First-principles data

Crystal; Space group; Case; Theory; Remark; Result
quartz (SiO2); P3221, no. 154; complex formed by substitutional C on the Si site and a vacancy on the Si sublattice, charge -3, spin 1/2, about C1 symmetry, nucleus: O with 1 Si at 1.58 Å, 2.26 Å from the atom with the most spin; PBEsol on HSE06 geometries; HSE06, which gave the structure, may spread the hole too far; "¹⁷O isotropic hyperfine coupling constant -113 MHz; anisotropic ¹⁷O hyperfine coupling constant b (A∥ = a + 2b) -56.5 MHz; eQV_zz/h at the ¹⁷O nucleus -5.85 MHz; Voronoi spin population of the atom 0.380 electrons"
baddeleyite-type HfO2; -; complex formed by substitutional C on the O site and interstitial F, charge 0, spin 1/2, on the O site with 3 Hf at a mean 2.08 Å, about C1 symmetry, nucleus: O with 3 Hf at 2.02 to 2.11 Å, 2.69 Å from the atom with the most spin; r2SCAN on HSE06 geometries; "a lower, rearranged state exists; in a test radical the isotropic part was over 25% off the all-electron value"; "¹⁷O isotropic hyperfine coupling constant -9.54 MHz; anisotropic ¹⁷O hyperfine coupling constant b (A∥ = a + 2b) -3.04 MHz"